Calculated properties

[LDA] ordered Hf0.5Ti0.5SeTe0.5S0.5 [No. 156], (1+1) SL (remark: doubtful): N(E) within ~0.4 eV of EF = 0.251 states/eV per atom
[PW91] ZrWN2 [P-6m2]: N(E) within ~0.4 eV of EF = 0.405 states/eV per atom
[r2SCAN] ZrNbCN [No. 129], (2+2) SL: N(E) within ~0.4 eV of EF = 0.343 states/eV per atom
[PBEsol] ordered CdTe0.5Se0.5 [No. 129], (2+2) SL (remark: doubtful): N(E) within ~0.4 eV of EF = 0.295 states/eV per atom
[r2SCAN] TaNbC [No. 156]: N(E) within ~0.4 eV of EF = 0.309 states/eV per atom
[PBE] Ti4CN [I-4m2]: N(E) within ~0.4 eV of EF = 0.582 states/eV per atom
[r2SCAN] TaWS2Se2 [No. 6]: N(E) within ~0.4 eV of EF = 0.382 states/eV per atom
[vdW-DF-cx] InAuB2C2 [No. 164]: N(E) within ~0.4 eV of EF = 0.337 states/eV per atom
[r2SCAN] Ba2Sb [No. 139]: N(E) within ~0.4 eV of EF = 0.550 states/eV per atom
[rSCAN] LiLaCdAs2 [No. 47]: N(E) within ~0.4 eV of EF = 0.303 states/eV per atom
[PBEsol] fluorite-type cobalt disilicide [No. 225]: N(E) within ~0.4 eV of EF = 0.349 states/eV per atom
[PBE] Ag2CuAuPd2Sn2 [Pm], 1 + 1 superlattice: N(E) within ~0.4 eV of EF = 0.350 states/eV per atom